CCHCC adsorbate on Ru(10-15); RPBE//rev-vdW-DF2 (remark: the same calculation in rev-vdW-DF2 missed its lab check); formation energy (reference species: CH<sub>4</sub>(g), H<sub>2</sub>(g)): 5.62 eV
nitrogen-on-oxygen substitutional defect in InGaZnO<sub>4</sub> (amorphous, low density, 5.24 g/cm³), relative to half a molecule each of N<sub>2</sub> and O<sub>2</sub>, electron chemical potential at the CBM, O site with original nearest neighbours Ga at 1.86, 1.90 Å and Zn at 2.03, 2.27 Å; r²SCAN (remark: a learned potential made the glass; not checked against measurements, and a related check on crystals missed; a single hole may be bound too weakly; one site in one model); defect formation energy E^f[X^q] for q = 0: 4.56 eV
MoHF<sub>4</sub> adsorbate on Mo(110); rev-vdW-DF2 (remark: this method missed its lab check; some starts fell apart, so it may be short-lived); formation energy relative to Mo(s), HF(g) and H<sub>2</sub>(g): -4.12 eV